## monoclinic HfO₂, defect pair of S substituting for O and C substituting for O, charge +1, spin 1/2, on the O site with 3 Hf at a mean 2.08 Å and the O site with 3 Hf at a mean 2.08 Å, about C1 symmetry, nucleus: Hf with 6 O at 2.04 to 2.29 Å and 1 S at 2.62 Å, 3.44 Å from the atom with the most spin
r2SCAN on HSE06 geometries results
remark: the isotropic part lacks core polarization
Hf-177 isotropic HFCC: 39.8 MHz
¹⁷⁷Hf anisotropic hyperfine parameter b (A∥ = a + 2b): 4.35 MHz